galena (PbS) [Fm-3m] was studied in rev-vdW-DF2, where its longitudinal sound velocity vl (polycrystalline) equals 3.633 km s⁻¹, its transverse acoustic velocity vT in polycrystalline form equals 2.056 km s⁻¹ and its Debye characteristic temperature from elastic data equals 228.3 K. As measured, it has a longitudinal speed of sound of 4080 m/s, or 4.08 km/s (cubic, 298 K), a transverse speed of sound of 1900 m/s (300 K, ultrasonic pulse-echo) and a Debye temperature of 228 K.